Computed values

## Co1 Fe1 Hf1 Si2 in #119, neutral V_Fe center, 25-atom supercell, referenced to the pure elements
r²SCAN results
defect formation energy: 0.65 eV

## Al1 F6 Mn1 Tl1 in #149, O_F center, 1 in every 18 substituted
HSE06 results
computed widest band gap in the vicinity of the Fermi level: 3.585 eV
computed energy gap between occupied and unoccupied states: 3.585 eV
total spin magnetic moment of the cell: 14 μ_B
largest on-site spin moment: 4.466 μ_B

## delafossite PdCoO2 in R-3m, neutral C interstitial, 28-atom cell
SCAN results
mean density of states in a window of roughly ±0.4 eV centred on E_F: 0.184 states/eV per atom

## LuAu3 in Pmmn, (100) surface, 4.9 Å film
WC results
mean density of states in a window of roughly ±0.2 eV centred on E_F: 0.347 states/eV per atom

## I2 Mg1 in #166, ultrathin sheet, 1 monolayer
HISS results
m_e*: 0.37 m0

## ilmenite-type ZnSnO₃ in #148, Mg_Sn center, 1 in every 8 substituted
PBEsol results
total spin magnetic moment of the cell: 2 μ_B
largest on-site spin moment: 0.171 μ_B

## WVS4 in P-3m1, Cr substituting for V, 1 in 6
rVV10 results
mean density of states in a window of roughly ±0.4 eV centred on E_F: 0.267 states/eV per atom
spin polarisation near the Fermi level: -38.57 %
total spin magnetic moment of the cell: 4.408 μ_B
largest on-site spin moment: 1.376 μ_B

## C3 Nb2 Zr2 in #12
rVV10 results
computed E_g: 0.00 eV

## HfZr2S6 in P-31m
LDA results
atomic volume: 20.6 Å³/atom

## Cd1 Se1 Te4 Zn4 in #160, (11-20) surface, d_slab = 8.6 Å
HSE06 results
CBM depth below vacuum: 3.36 eV

## BaBi4O6Cl2 in I4/mmm, neutral O vacancy (next to 4 Bi), 26-atom cell
r²SCAN+D3(BJ) results
mean density of states in a window of roughly ±0.4 eV centred on E_F: 0.132 states/eV per atom

## Bi2 Mg1 Sn1 in #122, (110) surface, d_slab = 11.9 Å
HSE06 results
computed E_g: 0.56 eV